{"compound": "(001)-oriented CoNi surface", "space_group": "C2/m", "system": "3.8 Å film", "method": "GGA-PBEsol", "E_vac − EF [eV]": 5.0}
{"compound": "HfIn2", "system": "(001) film, about 13 Å thick, with Ga for the outermost In", "method": "N12", "E_vac − EF [eV]": 3.6}
{"compound": "(110)-oriented ScPdNiGa surface", "space_group": "F-43m", "system": "4.3 Å film", "method": "r²SCAN-L", "E_vac − EF [eV]": 3.5}
{"compound": "(11-20)-oriented SrCaPtAl surface", "space_group": "R3m", "system": "6.5 Å film", "method": "LDA", "E_vac − EF [eV]": 3.2}
{"compound": "ScPdAuZn", "space_group": "F-43m", "system": "(110) surface, 9.0 Å film", "method": "r²SCAN", "E_vac − EF [eV]": 4.1}
{"compound": "(11-20)-oriented ScAgGe surface", "space_group": "P-6m2", "system": "8.6 Å film", "method": "optPBE-vdW", "E_vac − EF [eV]": 4.3}
{"compound": "(100)-oriented Ir3Zn surface", "space_group": "Imm2", "system": "8.2 Å film", "method": "LDA", "E_vac − EF [eV]": 4.8}
{"compound": "(100)-oriented HfWTi2O8 surface", "space_group": "Cmmm", "system": "9.9 Å film", "method": "r²SCAN+D3(BJ)-ATM", "remark": "doubtful: the cells may differ in a second way, such as a distortion that only some of them made, so their differences needn't come from the stated change", "E_vac − EF [eV]": 4.3}
{"compound": "(001)-oriented Pt2Cu5 surface", "space_group": "C2/c", "system": "17.0 Å film", "method": "GGA-PBEsol", "E_vac − EF [eV]": 4.8}
{"compound": "(100)-oriented Y3IrO surface", "space_group": "Cmcm", "system": "5.5 Å film", "method": "HSE", "E_vac − EF [eV]": 3.1}
{"compound": "(11-20)-oriented Zr4SnC2Sb surface", "space_group": "P-6m2", "system": "8.4 Å film", "method": "LDA", "E_vac − EF [eV]": 3.9}
{"compound": "(001)-oriented Sc6Ru5Ag surface", "space_group": "Immm", "system": "20.2 Å film", "method": "r²SCAN", "E_vac − EF [eV]": 4.0}